Calculations on the (110) surface of Pd2InAl (P4/mmm) (4.3 Å film) with r²SCAN+SOC (remark: doubtful) yield a near-Fermi-level density of states (DOS, window half-width ≈ 0.2 eV) of 0.526 states/eV per atom.
Calculations on a (110)-oriented Y4AgZn surface (#123) (film thickness 10.0 Å) with hybrid DFT (HSE06) yield a near-Fermi-level density of states (DOS, window half-width ≈ 0.2 eV) of 0.908 states/eV per atom.
With DFT (LDA), we obtain for the (10-10) surface of Ni2AgIn (P-3m1) (14.6 Å film) a near-Fermi-level density of states (DOS, window half-width ≈ 0.2 eV) of 0.720 states/eV per atom.
With DFT (LDA), we obtain for SrLa2Sn2 (#127) a near-Fermi-level density of states (DOS, window half-width ≈ 0.2 eV) of 0.770 states/eV per atom.
Calculations on ScRu2Bi (Fm-3m) with DFT (r2SCAN) yield a near-Fermi-level density of states (DOS, window half-width ≈ 0.2 eV) of 0.165 states/eV per atom.
Calculations on a (11-20)-oriented RhPt3 surface (#166) (film thickness 6.9 Å) with DFT-PBEsol yield a near-Fermi-level density of states (DOS, window half-width ≈ 0.2 eV) of 1.868 states/eV per atom.
Calculations on FeTi2Si2 (#127) with r²SCAN+rVV10 yield a near-Fermi-level density of states (DOS, window half-width ≈ 0.2 eV) of 0.439 states/eV per atom, a spin polarization ratio near the Fermi energy of -19.14 % and a largest local spin magnetic moment μ_spin of 2.275 μB.
With DFT (r2SCAN), we obtain for a thin film exposing the (001) face of Pd3AuSn (around 9 Å in thickness, indices relative to the ordered structure's axes, outermost Sn exchanged for In) a near-Fermi-level density of states (DOS, window half-width ≈ 0.2 eV) of 0.376 states/eV per atom.
With r²SCAN+SOC, we obtain for a (010)-oriented ZrMoSi surface (#62) (film thickness 5.2 Å) a near-Fermi-level density of states (DOS, window half-width ≈ 0.2 eV) of 0.890 states/eV per atom.
With BEEF-vdW, we obtain for a thin film exposing the (001) face of ScPdIn2 (~11 Å thick, indexed on the ordered crystal's axes) a near-Fermi-level density of states (DOS, window half-width ≈ 0.2 eV) of 0.634 states/eV per atom.
With DFT (r2SCAN), we obtain for a (110)-oriented ScHfIrCo surface (#216) (film thickness 4.5 Å) a near-Fermi-level density of states (DOS, window half-width ≈ 0.2 eV) of 0.847 states/eV per atom, a spin polarization ratio near the Fermi energy of -32.46 % and a largest local spin magnetic moment μ_spin of 1.402 μB.
With DFT (r2SCAN), we obtain for the (100) surface of RuIr4 (I4/m) (9.0 Å film) a near-Fermi-level density of states (DOS, window half-width ≈ 0.2 eV) of 1.180 states/eV per atom.